{"compound": "transition state of the gas-phase oxidative addition Ir(acac)(CO)2 + Si2H6 → Ir(SiH3)2(acac)(CO)2", "system": "singlet path; acac: acetylacetonate", "method": "ωB97X-D3(BJ)", "breaking Si-Si bond distance [Å]": 2.45, "Mayer bond index of the cleaving Si–Si bond": 0.85, "Ir-Si distance (shorter forming bond) [Å]": 2.60, "Ir-Si Mayer bond order (shorter forming bond)": 0.35, "Ir-Si distance (longer forming bond) [Å]": 2.86, "Ir-Si Mayer bond order (longer forming bond)": 0.17}